First-principles data

Crystal & Symmetry & Method & Remark & net magnetization [μ_B/atom] \\
\hline
CaLuPd2 & Fm-3m & PBE & - & 0.00 \\
scandium cobalt boride ScCo$_4$B$_4$ & I4$_1$/acd, no. 142 & r2SCAN & - & 0.31 \\
Er-Ni-Ga compound Er$_2$Ni$_2$Ga & Immm, no. 71 & r2SCAN & 4f moments left out & 0.00 \\
calcium aluminum niobium oxide Ca$_2$AlNbO$_6$ & R-3, no. 148 & r2SCAN & - & 0.00 \\
rubidium bismuth fluoride RbBiF$_4$ & I4$_1$/amd, no. 141 & r2SCAN & - & 0.00 \\
Ca$_4$Sb$_2$BrCl & I-4m2, no. 119 & r2SCAN & - & 0.00 \\
scandium zinc oxide Sc$_3$ZnO & Pm-3m, no. 221 & r2SCAN & - & 0.00 \\
SrNd$_4$S$_5$F$_4$ & P4/nmm, no. 129 & r2SCAN & 4f moments left out & 0.00 \\
Y$_3$PtTeI$_2$ & R3m, no. 160 & r2SCAN+rVV10 & - & 0.00 \\
ZnZrF6 & R-3 & BEEF-vdW & - & 0.00 \\
Sr$_{13}$Ti$_{12}$GeO$_{39}$ & R-3, no. 148 & r2SCAN & - & 0.00 \\
Ti-Pt-Al compound TiPtAl$_3$ & I4/mmm, no. 139 & r2SCAN & - & 0.00 \\